r2SCAN with HSE06's opening run on amorphous SiO₂/largely crystalline HfO₂ with a mixed oxide layer of 75% Ba and 25% Tb (remark: a learned potential made the glass; 4f levels left out) finished: calculated slab gap = 4.718 eV
r2SCAN with HSE06's opening run on amorphous SiO2/largely crystalline HfO2 with an oxide layer of 50% Ac and 50% Ge (remark: a learned potential made the glass) finished: calculated slab gap = 4.718 eV
r2SCAN with HSE06's opening run on amorphous SiO2/largely crystalline HfO2 with an oxide layer of 75% Y and 25% La (remark: a learned potential made the glass) finished: calculated slab gap = 4.962 eV
r2SCAN with HSE06's opening run on a-SiO₂/mostly crystalline HfO₂ interface with a 50/50 Dy/Zr mixed-oxide layer at 3.6×10¹⁴ cations per cm² (remark: a learned potential made the glass; this method failed its lab check; 4f levels left out) finished: calculated slab gap = 5.129 eV
r2SCAN with HSE06's opening run on amorphous SiO₂/largely crystalline HfO₂ with a mixed oxide layer of 75% Ag and 25% Be (remark: a learned potential made the glass) finished: calculated slab gap = 3.265 eV
r2SCAN with HSE06's opening run on amorphous SiO₂/largely crystalline HfO₂ with a mixed oxide layer of 75% Bi and 25% La (remark: a learned potential made the glass) finished: calculated slab gap = 4.131 eV
r2SCAN with HSE06's opening run on a-SiO₂/mostly crystalline HfO₂ interface with a 50/50 Nb/Tm mixed-oxide layer at 10.9×10¹⁴ cations per cm² (remark: a learned potential made the glass; this method failed its lab check; 4f levels left out) finished: calculated slab gap = 4.202 eV
r2SCAN with HSE06's opening run on amorphous SiO₂/largely crystalline HfO₂ with a mixed oxide layer of 75% Sm and 25% Rb (remark: a learned potential made the glass; 4f levels left out) finished: calculated slab gap = 4.779 eV
r2SCAN with HSE06's opening run on amorphous SiO₂/largely crystalline HfO₂ with a mixed oxide layer of 75% Sn and 25% Ag (remark: a learned potential made the glass) finished: calculated slab gap = 3.072 eV
r2SCAN with HSE06's opening run on amorphous SiO₂/largely crystalline HfO₂ with a mixed oxide layer of 50% Al and 50% Ra (remark: a learned potential made the glass) finished: calculated slab gap = 4.780 eV
r2SCAN with HSE06's opening run on amorphous SiO₂/largely crystalline HfO₂ with a mixed oxide layer of 75% Tb and 25% Sc (remark: a learned potential made the glass; 4f levels left out) finished: calculated slab gap = 4.939 eV
r2SCAN with HSE06's opening run on amorphous SiO₂/largely crystalline HfO₂ with a mixed oxide layer of 75% Sn and 25% Li (remark: a learned potential made the glass) finished: calculated slab gap = 3.790 eV
r2SCAN with HSE06's opening run on a-SiO₂/mostly crystalline HfO₂ interface with a 50/50 Nd/Sc mixed-oxide layer at 3.6×10¹⁴ cations per cm² (remark: a learned potential made the glass; this method failed its lab check; 4f levels left out) finished: calculated slab gap = 5.134 eV
r2SCAN with HSE06's opening run on amorphous SiO₂/largely crystalline HfO₂ with a mixed oxide layer of 75% Th and 25% Ba (remark: a learned potential made the glass) finished: calculated slab gap = 4.936 eV
r2SCAN with HSE06's opening run on amorphous SiO₂/largely crystalline HfO₂ with a mixed oxide layer of 50% Po and 50% Zr (remark: a learned potential made the glass) finished: calculated slab gap = 4.018 eV
r2SCAN with HSE06's opening run on amorphous SiO₂/largely crystalline HfO₂ with a mixed oxide layer of 75% Yb and 25% Be (remark: a learned potential made the glass; 4f levels left out) finished: calculated slab gap = 4.902 eV
r2SCAN with HSE06's opening run on amorphous SiO₂/largely crystalline HfO₂ with a mixed oxide layer of 75% P and 25% Nb (remark: a learned potential made the glass) finished: calculated slab gap = 4.174 eV
r2SCAN with HSE06's opening run on amorphous SiO₂/largely crystalline HfO₂ with a mixed oxide layer of 75% Tb and 25% Mg (remark: a learned potential made the glass; 4f levels left out) finished: calculated slab gap = 4.958 eV
r2SCAN with HSE06's opening run on amorphous SiO₂/largely crystalline HfO₂ with a mixed oxide layer of 75% Ta and 25% B (remark: a learned potential made the glass) finished: calculated slab gap = 4.782 eV
r2SCAN with HSE06's opening run on a-SiO₂/mostly crystalline HfO₂ interface with a 50/50 W/Zr mixed-oxide layer at 10.9×10¹⁴ cations per cm² (remark: a learned potential made the glass; this method failed its lab check) finished: calculated slab gap = 3.839 eV
r2SCAN with HSE06's opening run on amorphous SiO₂/largely crystalline HfO₂ with a mixed oxide layer of 75% Ac and 25% Mg (remark: a learned potential made the glass) finished: calculated slab gap = 4.789 eV
r2SCAN with HSE06's opening run on amorphous SiO₂/largely crystalline HfO₂ with a mixed oxide layer of 75% Ti and 25% Tb (remark: a learned potential made the glass; 4f levels left out) finished: calculated slab gap = 4.315 eV
r2SCAN with HSE06's opening run on amorphous SiO₂/largely crystalline HfO₂ with a mixed oxide layer of 75% Li and 25% Pr (remark: a learned potential made the glass; 4f levels left out) finished: calculated slab gap = 4.968 eV
r2SCAN with HSE06's opening run on amorphous SiO₂/largely crystalline HfO₂ with a mixed oxide layer of 75% Na and 25% Tb (remark: a learned potential made the glass; 4f levels left out) finished: calculated slab gap = 4.673 eV
r2SCAN with HSE06's opening run on amorphous SiO2/largely crystalline HfO2 with an oxide layer of 50% Al and 50% Sn (remark: a learned potential made the glass) finished: calculated slab gap = 3.800 eV
r2SCAN with HSE06's opening run on amorphous SiO₂/largely crystalline HfO₂ with a mixed oxide layer of 50% Ra and 50% Yb (remark: a learned potential made the glass; 4f levels left out) finished: calculated slab gap = 4.819 eV
r2SCAN with HSE06's opening run on amorphous SiO₂/largely crystalline HfO₂ with a mixed oxide layer of 50% Ce and 50% Y (remark: a learned potential made the glass) finished: calculated slab gap = 2.660 eV
r2SCAN with HSE06's opening run on amorphous SiO₂/largely crystalline HfO₂ with a mixed oxide layer of 75% Te and 25% Dy (remark: a learned potential made the glass; 4f levels left out) finished: calculated slab gap = 4.021 eV
r2SCAN with HSE06's opening run on amorphous SiO₂/largely crystalline HfO₂ with a mixed oxide layer of 50% La and 50% Ra (remark: a learned potential made the glass) finished: calculated slab gap = 4.576 eV
r2SCAN with HSE06's opening run on amorphous SiO₂/largely crystalline HfO₂ with a mixed oxide layer of 50% Dy and 50% Sn (remark: a learned potential made the glass; 4f levels left out) finished: calculated slab gap = 3.986 eV
r2SCAN with HSE06's opening run on a-SiO₂/largely crystalline HfO₂ with an oxide layer holding 3.6×10¹⁴ Pa cations per cm² (remark: a learned potential made the glass; this method failed its lab check) finished: calculated slab gap = 4.112 eV
r2SCAN with HSE06's opening run on amorphous SiO₂/largely crystalline HfO₂ with a mixed oxide layer of 75% Pr and 25% P (remark: a learned potential made the glass; 4f levels left out) finished: calculated slab gap = 4.954 eV